1. rearranged form of fluorinated rutile TiO2(110), with terminal F and bridging F, after replacing 5.2 O per nm² by 2 F each, reaction O(surface) + 2 HF(g) → 2 F(surface) + H2O(g), 1.15 nm² cell: rev-vdW-DF2//r2SCAN+rVV10 (remark: not checked against measurements; a rebuilt layer, which a real surface needn't reach; sensitive to the slab's thickness) mean reaction energy (from zero up to this coverage) -0.84 eV, mean reaction energy (from 3.5 per nm² up to this coverage) -0.96 eV
2. SiO2(101) (α-cristobalite) with 4.9 F nm⁻², etch step (*O)SiF3 + H(g) → *O• + SiHF3(g) (H• breaking the last Si-O back bond, from the Si side; once the site has reacted with 2 HF), in-plane supercell area: 1.63 nm2: HSE06-D3(BJ)//r2SCAN+rVV10 with a CCSD(T) cluster correction (remark: this method missed its lab check on barriers; semilocal DFT tends to lower or remove radicals' barriers) activation barrier (from the adsorbed state) 2.71 eV, transition-state energy (relative to the separated reactants) 2.70 eV, reverse barrier (from the adsorbed products) 0.86 eV, overall barrier (largest rise from any state to a later one, desorption included) 2.71 eV
3. H adatom on Cp-covered Ru(0001) (2.5 Cp nm⁻²), periodic surface cell of 1.59 square nanometres: rev-vdW-DF2 shortest bond from adsorbate H to surface Ru 1.91 Å
4. short-circuited MoN(0001)/HfO2(111)/MoN(0001) capacitor with a polar Pca2_1 film and N-terminated electrodes, t = 6 cation planes, MoN (NiAs type) strained to film, abrupt, single-domain, P relative to Fm-3m fluorite, planes numbered along +P: r2SCAN+rVV10 (remark: not checked against measurements; the electrode is strained by up to 5.9%; an electrode reconstructed) mean cation Bader charge in cation plane 1 2.65 e, mean cation Bader charge in cation plane 2 2.66 e, mean cation Bader charge in cation plane 3 2.66 e, mean cation Bader charge in cation plane 4 2.66 e, mean cation Bader charge in cation plane 5 2.66 e, mean cation Bader charge in cation plane 6 2.63 e
5. elementary step CHCCHO* + O* → CHCCO* + OH* on Cu(111): harmonic transition-state theory on RPBE//rev-vdW-DF2 log10 of the forward rate constant in s⁻¹ (200 °C, per site at unit coverages) 5.7, log10 of the forward rate constant in s⁻¹ (300 °C, per site at unit coverages) 7.2, log10 of the forward rate constant in s⁻¹ (400 °C, per site at unit coverages) 8.2, log10 of the backward rate constant in s⁻¹ (300 °C, per site at unit coverages) 3.1
6. Ir (space group Fm-3m), in uniaxial strain normal to (111), lateral lattice held: RPBE (remark: not checked against measurements; in r2SCAN an instability sets in before the peak) ideal strength in uniaxial strain (first peak of the true stress) 46.8 GPa, engineering tensile strain at the peak stress 18 %
7. the gas-phase dissociation BMe2(CH2tBu) → BMe(CH2tBu) + CH3: PBE0-D3(BJ)//ωB97X-D3(BJ) (remark: not checked against measurements) bond dissociation energy at 0 K 4.16 eV
8. isolated slab with 8 metal-atom layers built from bulk ferroelectric Pca21 Hf0.5Zr0.5O2 in the (110) orientation, spontaneous polarization along c, Hf/Zr/Hf/Zr plane sequence, top and bottom surfaces each with 1 H2O added per 37 Å²: r2SCAN+rVV10 (remark: not checked against measurements) effective coordination number in cation layer 1 (counted from the surface, mean of both faces) 5.9, effective coordination number in cation layer 2 (counted from the surface, mean of both faces) 6.5, effective coordination number in cation layer 3 (counted from the surface, mean of both faces) 6.8, effective coordination number in cation layer 4 (counted from the surface, mean of both faces) 6.8
9. α-Ga2O3 (space group R-3c), Fe on Ga's site, neutral, 5 unpaired electrons, 1e20 defects/cm³, averaged over directions: PBEsol (partly with r2SCAN force constants) + T-matrix and Boltzmann transport (remark: the same calculation in r2SCAN missed its lab check; leaves out scattering by the defect's spin or reorientation) reduction of the lattice thermal conductivity at 300 K 0.53 %, added thermal resistivity at 300 K 0.35 m K/kW
10. gas-phase dissociative ionization e⁻ + PH2Et → PHEt + H⁺ + 2 e⁻: PBE0-D3(BJ)//ωB97X-D3(BJ) (remark: not checked against measurements) thermochemical threshold energy at 0 K 16.95 eV
11. reaction Al(CH3CH(CH2)CH3)3Cl* + NiCl* → Al(CH3CH(CH2)CH3)2Cl* + Ni(CH3CH(CH2)CH3)Cl* on Al/Ni-terminated NiAl(110): optB88-vdW//rev-vdW-DF2 (remark: this method puts whole depositions too far uphill) reaction energy (each species adsorbed separately) -0.87 eV
12. cyclo[CH2CH2CH2CH2CH2CH2CH2CH2] adsorbed on θ-phase CuAl2(001) with Al termination: optB88-vdW//rev-vdW-DF2 (remark: the same calculation in rev-vdW-DF2 missed its lab check) adsorption energy (negative if bound) -0.66 eV, formation energy (against CH4(g) and H2(g)) 4.80 eV
13. amorphous InGaZnO4, O atom (bonded to 1 Ga and 3 Zn; 3.55 Å from the defect) at an O vacancy holding two H (charge +2; as one H on metal and a hydroxyl; the missing O was bonded to 3 In and 1 Ga; nearest metals In at 2.1 Å, In at 2.2 Å, Ga at 2.3 Å, In at 2.4 Å and Ga at 3.4 Å): LAK on r2SCAN geometries (remark: such values missed their lab check; a learned potential made the glass) quadrupole coupling C_Q of ¹⁷O 3.79 MHz
14. pristine TiN(100) compared to amorphous Si3N4 bearing NH2 (4.3 nm⁻²) and NH (4.3 nm⁻²), initial uptake of RuO4 after the inhibitor butanethiol (100 Pa; a layer with a one-molecule gap in each cell wherever it stays), partial pressure of the precursor: 10 Pa: transition-state theory on rev-vdW-DF2//r2SCAN+rVV10 (no better than guessing on published processes) (remark: this method missed its lab check on sticking probabilities; first steps on ideal surfaces, not a film's selectivity; one patch of a glass that a learned potential made; the slab has a lower form; this approach missed its lab check on selectivity; uptake on TiN(100) is rough) log10 of the uptake rate on TiN(100) over that on Si3N4 (150 °C) 6.1, log10 of the uptake rate on TiN(100) over that on Si3N4 (250 °C) 5.5
15. wurtzite AlN with 33.3% Gd on the cation sublattice, (0001) film, equibiaxial strain +1%, one SQS realization, cell contents Al32Gd16N48: DFT-r2SCAN (remark: not checked against measurements) longitudinal sound speed along c at open circuit 6.88 km/s
16. excess Mg atom dissolved in fluorosilicate glass (SiOF) at 7% F, charge state +1, E_F at midgap, averaged over the lowest-energy site of each cell: DD-PBE0 on r2SCAN geometries (remark: not checked against measurements; the glass is a bond-switching model) solution energy (against a free Mg atom) -1.49 eV
17. the gas-phase protolysis Ir(MeCp)(chd) + N2H4 → Ir(NH2NH)(chd) + MeCpH, MeCpH: 1-methylcyclopentadiene, chd: 1,3-cyclohexadiene: PBE0-D3(BJ)//ωB97X-D3(BJ) (remark: the same calculation in ωB97M-V missed its lab check on activation energies; the saddle lies below the separated products) activation enthalpy at 298 K (from separated reactants, singlet path) 131.9 kJ/mol
18. NbI5/NbSi2(10-12) (Si-terminated): detailed balance with unit sticking on rev-vdW-DF2 (remark: this method missed its lab check on binding energies; some starts fell apart, so it may be short-lived) log10 of the desorption rate constant in s⁻¹ (200 °C) -18.7, log10 of the desorption rate constant in s⁻¹ (300 °C) -12.3, log10 of the desorption rate constant in s⁻¹ (400 °C) -7.9
19. vacuum-separated ZrO2 (010) slab containing 5 cation layers and constructed from the monoclinic structure (space group P21/c), clean surface: HSE06 on r2SCAN+rVV10 geometries (remark: not checked against measurements; it may have no barrier to the lower form; only metastable) surface energy (mean of both faces) 1.63 J/m2, energy relative to the bulk monoclinic (P21/c) phase 545.7 meV per cation, magnitude of the difference between its faces' vacuum levels 0.13 eV
20. clean TiN(100) surface, reaction Ru(EtCp)(dmpd) → Ru(EtCp)* + dmpd* (Ru(EtCp)(dmpd) = (2,4-dimethylpentadienyl)(ethylcyclopentadienyl)ruthenium) at a full inhibitor layer of acetic acid (bound by AcOH → C2H3O2* + ½ H2; 5.6 per nm²), less one molecule per cell,, 1.78 nm² periodic slab model: rev-vdW-DF2//r2SCAN+rVV10 (remark: not checked against measurements; from a constrained structure, not a true saddle) transition-state energy (relative to the separated reactants) 2.38 eV, activation barrier (from the adsorbed state) 3.39 eV, shift of the transition-state energy by the inhibitor (inhibited less uninhibited surface, each at its best site) 2.01 eV
21. amorphous indium gallium zinc oxide with an atomic ratio of In:Ga:Zn = 4:2:3, O atom (bonded to 2 In, 1 Ga and 1 Zn at 1.83 to 2.35 Å), defect-free, melt-quenched sample 3: DFT-r2SCAN (remark: such values missed their lab check; a learned potential made the glass) quadrupole coupling C_Q of ¹⁷O -2.33 MHz, field-gradient asymmetry η 0.28
22. 4H-SiC, P_Si–V_Si pair, 4H polytype, charge -2, spin 1/2, on the hexagonal site of Si and the quasi-cubic site of Si, about C1 symmetry, nucleus: P with 4 C at 1.70 to 1.85 Å, part of the defect, 3.73 Å from the atom with the most spin: DFT-HSE06 (remark: the isotropic part lacks core polarization) principal ³¹P hyperfine value (smallest in size) -3.04 MHz, principal ³¹P hyperfine value (middle in size) -4.35 MHz, principal ³¹P hyperfine value (largest in size) -4.82 MHz
23. brookite TiO2 supercell of 16 formula units with 1 Ti replaced by Zn and 1 O removed, stress-free, lowest-energy arrangement identified: DFT-PBEsol (remark: the same calculation in r2SCAN+rVV10 missed its lab check; these methods wrongly put other TiO2 phases below rutile; the brookite cell's phonons weren't tested) energy relative to the rutile phase -28.7 meV per formula unit
24. the second transition state in the aqueous cleavage of the Si-O bond of Si(OSiH3)F2-OSiH3 (a cluster model of SiO2) by H2O2 (keeping its O-O bond), 3 further explicit waters, etchant at 1 mol/L, associative path; at this point: Si-O breaks and H transfer: B3LYP-D4/C-PCM Si-O distance (bond to the leaving group) 2.291 Å, magnitude of the imaginary frequency 149 cm-1
25. interstitial O near the interfaces of the HfO2/SiO2/Si(001) structure, 6.5 Å into the Si from interface 1, the upper (001) face of Si against SiO2, bonded to 2 Si at charge 0, Fermi level at the VBM of Si, against O2 molecules: DFT-HSE06 (remark: one site in one model; not converged with the cell's size; not checked against measurements) formation energy (charge 0) -2.75 eV
26. unsupported 7-cation-layer HfO2 (001) slab cleaved from the tetragonal P42/nmc phase, bare slab, Miller indices for a 3.6 × 3.6 × 5.2 Å cell: one-shot HSE06 on r2SCAN+rVV10 orbitals and geometries (remark: not checked against measurements; the k-mesh can miss a band edge) electron affinity (from the bulk band edge, mean of both faces) 2.70 eV
27. [Zn(OH)3(H2O)]⁻ = [Zn(OH)4]²⁻ + H⁺ (aqueous): LC-ωPBE-D3(BJ)/SMD//B3LYP-D4 with no outer waters and a literature proton hydration energy (remark: the same calculation in ωB97M-V/SMD missed its lab check; the method's mean absolute error on like measurements is 4.1 log units) pKa at 25 °C 17.9
28. isolated neutral Be–Ru atom pair, lowest-energy electronic solution found: scalar-relativistic r2SCAN highest occupied orbital energy (0.125 Å apart) -5.28 eV, highest occupied orbital energy (0.15 Å apart) -5.32 eV, highest occupied orbital energy (0.2 Å apart) -5.37 eV, highest occupied orbital energy (0.25 Å apart) -5.33 eV, highest occupied orbital energy (0.3 Å apart) -5.25 eV, highest occupied orbital energy (0.35 Å apart) -5.35 eV
29. SiFClI⁻ + Cl dissociation channel of electron attachment to an isolated SiFCl2I molecule: ωB97M-V//ωB97X-D3(BJ) (remark: not checked against measurements) thermochemical threshold energy at 0 K 1.63 eV
30. Σ17 (530)[001] symmetric tilt boundary of a diamond-cubic silicon bicrystal: DFT-HSE06 (remark: not checked against measurements) grain boundary energy 0.638 J/m²
31. C (space group Fd-3m), P_i: DD-RSH-CAM (remark: a lower state may be missing; this method missed its lab check) transition level above valence band (+1/0) 1.76 eV, transition level below conduction band (+1/0) 3.79 eV, transition level above valence band (0/-1) 4.27 eV, transition level below conduction band (0/-1) 1.29 eV
32. HfCp(NMe2)3 adsorbed on Mo(110), with half a layer of O in threefold hollows (2×1), molecular adsorbate, areal density 0.89 nm⁻²: rev-vdW-DF2 (remark: not checked against measurements; at best metastable, as a reacted form is lower in r2SCAN+rVV10) adsorption energy (negative if bound) -1.49 eV